DFT results

compound & case & theory & energy difference ΔE with respect to the unstrained lattice [meV/atom] & uniaxial membrane stress (negative in compression) [N/m] \\
\hline
ScGe$_2$SbS$_5$ & freestanding sheet, uniaxially strained by +2% along a shortest lattice vector, transverse dimensions unchanged & DFT-PBE & 1.620 & 2.463 \\